First-principles data

At the r2SCAN+U level, Cs13Fe17O32 in #82 shows a density of 4.74 g/cm³ and an energy above competing phases of 64 meV/atom. At the r2SCAN level, BaCaNi3Ge2 in #51 shows a density of 5.91 g/cm³, an energy above competing phases of 44 meV/atom, a cohesive energy of 4.13 eV/atom and a states at Fermi level of 0.53 per eV per atom.